* amorphous mixed oxide of indium, gallium and zinc in the atomic proportions 4:1:1, O atom (bonded to 3 In and 1 Ga; 2.73 Å from the defect) at an O vacancy (charge +2; the missing O was bonded to 2 In, 1 Ga and 1 Zn; nearest metals Ga at 2.3 Å, In at 2.3 Å, In at 2.5 Å, Zn at 2.7 Å and In at 3.6 Å): HSE06 on r2SCAN geometries (remark: such values missed their lab check; a learned potential made the glass; includes a lasting rearrangement of the glass) ¹⁷O C_Q 2.71 MHz
* glassy InGaZnO₄, O atom (bonded to 1 In, 2 Ga and 1 Zn; 3.29 Å from the defect) at an O vacancy holding one H (charge -1; as H on metal; the missing O was bonded to 2 In and 1 Ga; nearest metals Ga at 2.1 Å, Ga at 2.3 Å, In at 2.6 Å, In at 2.8 Å and In at 3.5 Å): HSE06 on r2SCAN geometries (remark: such values missed their lab check; a learned potential made the glass; it may ionize in a larger cell; metals trap two of the electrons, and in HSE06 such forms are almost never as stable as charge +1; the sign means little, as η is near 1) ¹⁷O C_Q 4.07 MHz
* amorphous In-Ga-Zn oxide (In:Ga:Zn = 2:1:1), O atom (bonded to 3 In and 1 Zn; 3.23 Å from the defect) at an O vacancy (charge +2; the missing O was bonded to 1 In, 2 Ga and 1 Zn; nearest metals Ga at 2.1 Å, Ga at 2.2 Å, In at 2.7 Å, Ga at 3.0 Å and Zn at 3.1 Å): r2SCAN (remark: such values missed their lab check; a learned potential made the glass; includes a lasting rearrangement of the glass) ¹⁷O C_Q 4.72 MHz, asymmetry ηQ of the quadrupole coupling tensor 0.21
* amorphous Ga-Zn oxide (Ga:Zn = 1:2), O atom (bonded to 1 Ga and 3 Zn; to 1 Ga and 2 Zn without the defect; 3.94 Å from the defect) at an O vacancy (charge +2; the missing O was bonded to 4 Zn; nearest metals Zn at 2.1 Å, Zn at 2.4 Å, Zn at 2.5 Å, Zn at 2.9 Å and Ga at 3.0 Å): LAK on r2SCAN geometries (remark: such values missed their lab check; a learned potential made the glass; includes a lasting rearrangement of the glass) ¹⁷O C_Q -2.60 MHz
* non-crystalline In-Ga oxide of metal composition In:Ga = 1:1, O atom (bonded to 2 In and 1 Ga at 1.84 to 2.20 Å) (the lower in coupling of 2 such), defect-free, melt-quenched sample 2: r2SCAN with semicore states (remark: such values missed their lab check; a learned potential made the glass) ¹⁷O C_Q 4.82 MHz
* non-crystalline In-Ga oxide of metal composition In:Ga = 1:2, O atom (bonded to 3 Ga at 1.87 to 1.99 Å), defect-free, melt-quenched sample 2: HSE06 on r2SCAN geometries (remark: such values missed their lab check; a learned potential made the glass) ¹⁷O C_Q 3.70 MHz
* amorphous mixed oxide of indium, gallium and zinc in the atomic proportions 2:1:2, O atom (bonded to 1 In, 1 Ga and 1 Zn; 3.32 Å from the defect) at interstitial H (charge -1; as a hydroxyl; nearest metals Ga at 2.5 Å, Ga at 2.6 Å, Zn at 2.7 Å, Zn at 2.7 Å and Zn at 3.0 Å): LAK on r2SCAN geometries (remark: such values missed their lab check; a learned potential made the glass; it may ionize in a larger cell; metals trap two of the electrons, and in HSE06 such forms are almost never as stable as charge +1; includes a lasting rearrangement of the glass) ¹⁷O C_Q 5.48 MHz
* amorphous In-Ga-Zn oxide (In:Ga:Zn = 3:1:2), O atom (bonded to 3 In and 1 Zn; 3.58 Å from the defect) at interstitial H (charge -1; as H on metal; nearest metals Zn at 1.7 Å, In at 1.9 Å, In at 2.8 Å, Zn at 3.0 Å and Zn at 3.2 Å): r2SCAN (remark: such values missed their lab check; a learned potential made the glass; usually not the lowest form at this charge; includes a lasting rearrangement of the glass) ¹⁷O C_Q 1.34 MHz, asymmetry ηQ of the quadrupole coupling tensor 0.65